Calculated properties

formula; symmetry; functional; permittivity at 633 nm (ε1); permittivity at 633 nm (ε2)
Ca2MgAg; No. 38; r²SCAN; -12; 5.3